We ran r2SCAN on Mg$_2$ZnN$_2$ [I4/mmm, No. 139] and found that its atomic volume is 12 Å³ per atom.